Computed values

Si2 Th3 (No. 127)
functional: r2SCAN
density of states within about 0.2 eV of the Fermi level: 0.793 states/eV per atom